Calculated properties

compound, case, theory, shortest bond from adsorbate C to surface Pd [Å]
CpCo(CO)2 adsorbed on bare Pd(111), "coverage 0.95 per nm², intact", vdW-DF2, 2.07